Calculated properties

| crystal | space group | system | method | remark | result | expt. |
|---|---|---|---|---|---|---|
| cubic Al1 Fe3 | Fm3̄m, no. 225 | - | DFT-r2SCAN | - | N(E) within ~0.2 eV of EF 0.917 states/eV per atom; average electron speed at the Fermi level 3.113 10⁵ m/s; spin polarization near EF -61.51 %; maximum local spin moment 2.508 Bohr magnetons | ordered moment = 2.14 μB (for Fe, Fe I site) |
| HfV2W3 | Cmmm | - | DFT-PBE | - | N(E) within ~0.2 eV of EF 0.948 states/eV per atom | - |
| hexagonal Co1 Fe1 | P6̄m2, no. 187 | shear strain of +2.25% between the [0001] and [112̄0] directions | DFT-PBE | not the ground state | N(E) within ~0.2 eV of EF 1.509 states/eV per atom; spin polarization near EF -68.75 %; maximum local spin moment 2.433 Bohr magnetons; strain energy per atom 0.355 meV per atom; shear stress σs 0.360 GPa | unstrained Co1 Fe1 (CuZn type, Pm-3m): ordered moment = 3 μB (for Fe, ordered state) |
| tetragonal Al3 Co1 Ir1 Pt1 | P4mm, no. 99 | +1.6% [100] uniaxial strain | DFT-r2SCAN | - | N(E) within ~0.2 eV of EF 0.386 states/eV per atom | - |
| trigonal Mo1 S2 Ta1 Te2 | P3m1, no. 156 | biaxially strained by +2.4% in the (0001) plane | PBE+D3(BJ) | - | N(E) within ~0.2 eV of EF 0.548 states/eV per atom; strain energy per atom 13.41 meV per atom; average in-plane normal stress (+ tensile, − compressive) 4.354 GPa | - |
| Ba2PbRuO6 | C2/m | - | DFT-PBE | - | N(E) within ~0.2 eV of EF 0.332 states/eV per atom; spin polarization near EF -13.89 %; maximum local spin moment 1.173 Bohr magnetons | - |
| orthorhombic Mg3 Pt1 Se2 Te2 | Pmmm, no. 47 | - | DFT-r2SCAN | - | N(E) within ~0.2 eV of EF 0.320 states/eV per atom | - |
| cubic Co1 Mn1 Pb1 | F4̄3m, no. 216 | same cell size and shape as MnCoSb | DFT-PBEsol | - | N(E) within ~0.2 eV of EF 0.844 states/eV per atom; average electron speed at the Fermi level 2.952 10⁵ m/s; spin polarization near EF -57.44 %; maximum local spin moment 3.197 Bohr magnetons | - |
| monoclinic Co2 O4 Pd1 Pt1 | C2/m, no. 12 | - | DFT (LDA) | - | N(E) within ~0.2 eV of EF 0.164 states/eV per atom | - |
| cubic N1 V1 | Fm3̄m, no. 225 | external pressure of 10 GPa | DFT (LDA) | - | N(E) within ~0.2 eV of EF 0.788 states/eV per atom; average electron speed at the Fermi level 4.668 10⁵ m/s | - |
| LiFe2ZnAs2 | P4mm | +2% uniaxial strain along [001], other dimensions held | DFT-PBEsol | - | N(E) within ~0.2 eV of EF 0.621 states/eV per atom; strain energy per atom 3.397 meV per atom; uniaxial tensile stress (negative in compression) 3.636 GPa | - |
| trigonal Nb1 S3 Se1 Sn1 | P3m1, no. 156 | - | DFT-PBE | - | N(E) within ~0.2 eV of EF 0.417 states/eV per atom | - |
| tetragonal Al1 Ga1 Sb2 | P4/mmm, no. 123 | - | PBE+D3 | - | N(E) within ~0.2 eV of EF 0.557 states/eV per atom; average electron speed at the Fermi level 8.460 10⁵ m/s | - |
| tetragonal Hf1 O4 W1 | I4̄m2, no. 119 | external pressure of 5 GPa | DFT (LDA) | - | N(E) within ~0.2 eV of EF 0.363 states/eV per atom | - |
| D023 Pd₃Tl | - | - | DFT-PBEsol | doubtful | N(E) within ~0.2 eV of EF 0.356 states/eV per atom | - |
| VSnSe4 | - | sheet | DFT-PBE | doubtful | N(E) within ~0.2 eV of EF 0.471 states/eV per atom; spin polarization near EF 55.76 %; maximum local spin moment 0.862 Bohr magnetons | - |